Computed values

Zr$_4$O$_2$SbS (space group P-6m2, no. 187) by hybrid DFT (HSE06) => density of states N(E) averaged over approximately E$_F$ ± 0.2 eV 0.386 states/eV per atom
AlPt$_2$ (space group Fm-3m, no. 225) by DFT (LDA) => density of states N(E) averaged over approximately E$_F$ ± 0.2 eV 0.317 states/eV per atom, ⟨v$_F$⟩ 9.821 10⁵ m/s
Hf$_4$N (space group Pm-3m, no. 221), uniaxial [001] strain of -2.25%, laterally clamped by hybrid DFT (HSE06) => density of states N(E) averaged over approximately E$_F$ ± 0.2 eV 0.750 states/eV per atom, E(ε) − E(0) 7.179 meV atom⁻¹, σ (uniaxial, tension positive) -5.970 GPa
LaZn$_4$Ba (space group F-43m, no. 216) by DFT (PBEsol) => density of states N(E) averaged over approximately E$_F$ ± 0.2 eV 0.809 states/eV per atom, direction-averaged Drude plasma frequency 4.084 eV, direction-averaged ρλ 13.84 10⁻¹⁶ Ω m²
Ga$_3$AuCa$_2$ (space group Cm, no. 8) by SG4 => density of states N(E) averaged over approximately E$_F$ ± 0.2 eV 0.424 states/eV per atom
Zr$_3$HfO (space group Pm-3m, no. 221) by rSCAN => density of states N(E) averaged over approximately E$_F$ ± 0.2 eV 0.705 states/eV per atom
Al$_3$Au$_4$Hf (space group P4/mmm, no. 123) by DFT (r2SCAN) => density of states N(E) averaged over approximately E$_F$ ± 0.2 eV 0.231 states/eV per atom
Au$_3$Mo (space group P6$_3$/mmc, no. 194) by hybrid DFT (HSE06) => density of states N(E) averaged over approximately E$_F$ ± 0.2 eV 0.547 states/eV per atom
Ru$_2$LaSrGe$_2$ (space group P4mm, no. 99) by MS0 => density of states N(E) averaged over approximately E$_F$ ± 0.2 eV 0.668 states/eV per atom
CdNi$_2$Sc$_3$ (space group P4/mmm, no. 123) by DFT (r2SCAN) => density of states N(E) averaged over approximately E$_F$ ± 0.2 eV 0.655 states/eV per atom, Hill shear modulus 41.90 GPa, VRH-averaged elastic modulus E 109.5 GPa, C11 161.4 GPa, C12 59.26 GPa, C13 74.80 GPa
Sr2K2NiO2Se2 (space group I4/mmm) by PBEsol+SOC => density of states N(E) averaged over approximately E$_F$ ± 0.2 eV 0.519 states/eV per atom, maximum local spin moment 0.921 μ_B, largest absolute orbital contribution to an atom's magnetic moment 0.159 μ_B
ScYSi$_2$ (space group Amm2, no. 38), in the unit cell of YScGe$_2$ by DFT (PBEsol) => density of states N(E) averaged over approximately E$_F$ ± 0.2 eV 0.586 states/eV per atom, ⟨v$_F$⟩ 3.931 10⁵ m/s
Pt$_3$Pd (space group I4/mmm, no. 139), in the unit cell of PdCu$_3$ by DFT (r2SCAN) => density of states N(E) averaged over approximately E$_F$ ± 0.2 eV 1.268 states/eV per atom, ⟨v$_F$⟩ 4.170 10⁵ m/s, direction-averaged Drude plasma frequency 8.373 eV, basal-plane Drude plasma energy ħω_p 8.700 eV, ħω_p,c 7.680 eV, direction-averaged ρλ 3.992 10⁻¹⁶ Ω m²
V2TiSiC4 (space group P3m1), +0.75% uniaxial strain along [0001] by DFT (LDA) => density of states N(E) averaged over approximately E$_F$ ± 0.2 eV 0.526 states/eV per atom, E(ε) − E(0) 0.503 meV atom⁻¹, σ (uniaxial, tension positive) 1.856 GPa
NiFe$_3$ (space group P6$_3$/mmc, no. 194) by hybrid DFT (HSE06) (remark: not the ground state) => density of states N(E) averaged over approximately E$_F$ ± 0.2 eV 0.467 states/eV per atom, spin polarisation near the Fermi level -46.08 %, maximum local spin moment 3.255 μ_B
InNi$_2$Ti (space group Fm-3m, no. 225) by r²SCAN+rVV10 => density of states N(E) averaged over approximately E$_F$ ± 0.2 eV 0.820 states/eV per atom, ⟨v$_F$⟩ 2.973 10⁵ m/s
MnGaGe (space group P4/nmm) by hybrid DFT (HSE06) => density of states N(E) averaged over approximately E$_F$ ± 0.2 eV 0.220 states/eV per atom, spin polarisation near the Fermi level 2.45 %, maximum local spin moment 4.023 μ_B [observed: ordered moment 1.66 μB (Cu2Sb type, for Mn, M(I) site)]
CoSb$_2$ (space group I4/mcm, no. 140) by LDA (VWN) => density of states N(E) averaged over approximately E$_F$ ± 0.2 eV 0.855 states/eV per atom
ZrTiTe4 (space group P2/m), +1.8% shear strain between [010] and [100] by r²SCAN+D3(BJ) (remark: doubtful) => density of states N(E) averaged over approximately E$_F$ ± 0.2 eV 0.304 states/eV per atom
ZrHf2TaN4 (space group P2/m), on the lattice of ZrTi2TaN4 by DFT (PBEsol) => density of states N(E) averaged over approximately E$_F$ ± 0.2 eV 0.306 states/eV per atom
Al$_4$YSr (space group I-4m2, no. 119) by MS-B86bl => density of states N(E) averaged over approximately E$_F$ ± 0.2 eV 0.633 states/eV per atom
BaZn$_2$GeAl (space group I4mm, no. 107) by hybrid DFT (HSE06) => density of states N(E) averaged over approximately E$_F$ ± 0.2 eV 0.249 states/eV per atom, Hill shear modulus 41.07 GPa, VRH-averaged elastic modulus E 97.83 GPa, C11 98.22 GPa, C12 22.44 GPa, C13 34.50 GPa
cubic Laves phase Cr$_2$Ta by DFT (r2SCAN) => density of states N(E) averaged over approximately E$_F$ ± 0.2 eV 0.856 states/eV per atom
NbHfN (space group Cmmm, no. 65) by r²SCAN+SOC => density of states N(E) averaged over approximately E$_F$ ± 0.2 eV 0.522 states/eV per atom
WTi (space group Cmm2, no. 35) by DFT (PBEsol) => density of states N(E) averaged over approximately E$_F$ ± 0.2 eV 1.333 states/eV per atom, direction-averaged Drude plasma frequency 4.956 eV, direction-averaged ρλ 7.879 10⁻¹⁶ Ω m²
Ti3Mo2Pd (space group P4/mmm) by r²SCAN-L => density of states N(E) averaged over approximately E$_F$ ± 0.2 eV 1.062 states/eV per atom
CuAuBa$_2$ (space group R3m, no. 160), ε_[1-100] = +2.4%, uniaxial by HSEsol => density of states N(E) averaged over approximately E$_F$ ± 0.2 eV 0.507 states/eV per atom, ⟨v$_F$⟩ 3.800 10⁵ m/s, E(ε) − E(0) 2.474 meV atom⁻¹, σ (uniaxial, tension positive) 0.888 GPa
TaVMn (space group Imma) by r²SCAN+rVV10 => density of states N(E) averaged over approximately E$_F$ ± 0.2 eV 0.820 states/eV per atom
Ru$_3$TaGe$_2$ (space group P4/mmm, no. 123) by HSEsol => density of states N(E) averaged over approximately E$_F$ ± 0.2 eV 0.371 states/eV per atom
AlAu$_2$Cd (space group P4/mmm, no. 123) by DFT (r2SCAN) => density of states N(E) averaged over approximately E$_F$ ± 0.2 eV 0.247 states/eV per atom, ⟨v$_F$⟩ 12.32 10⁵ m/s
Au$_2$VNb (space group P4/mmm, no. 123) by rSCAN => density of states N(E) averaged over approximately E$_F$ ± 0.2 eV 1.093 states/eV per atom, ⟨v$_F$⟩ 3.565 10⁵ m/s
NiIrScMg (space group F-43m, no. 216) by r²SCAN+SOC => density of states N(E) averaged over approximately E$_F$ ± 0.2 eV 0.345 states/eV per atom